DFT results

r2SCAN meta-GGA predicts that FrTlBr2 in R-3m has a unit-cell parameter a of 4.985 angstrom, a c lattice constant of 24.53 angstrom, a crystallographic density Dx of 5.540 g/cm3, a mean nearest-neighbour distance of 3.465 angstrom and an average nearest-neighbor distance around Br (CN = 6) of 3.536 angstrom.

r2SCAN meta-GGA predicts that cubic PbF2 (plumbous fluoride) in #225 has a unit-cell parameter a of 5.919 angstrom, a crystallographic density Dx of 7.853 g/cm3, a mean nearest-neighbour distance of 2.563 angstrom and an average nearest-neighbor distance around Pb (CN = 8) of 2.563 angstrom. In the lab, it shows a = 5.94 Å (β, fluorite) and a density of 7.66 g/cm³ (CaF2 type).

r2SCAN meta-GGA gives hexagonal ZnS (zinc monosulfide) in #186 (at 10 GPa) a unit-cell parameter a of 3.682 angstrom, a c lattice constant of 42.14 angstrom, a crystallographic density Dx of 4.578 g/cm3 and a mean nearest-neighbour distance of 2.255 angstrom. Experimentally, ZnS (wurtzite 2H, P63mc) at ambient pressure has a density of 4.084 g/cm³ (X-ray density).

DFT (PBEsol) predicts that rhombohedral GdScO2 in #166 (at 12 GPa) has a unit-cell parameter a of 3.466 angstrom, a c lattice constant of 17.93 angstrom, a crystallographic density Dx of 6.253 g/cm3, a mean nearest-neighbour distance of 2.027 angstrom, a minimum first-shell coordination distance d_min of Gd of 2.254 angstrom and a longest center-to-vertex distance in the Gd coordination polyhedron of 2.254 angstrom.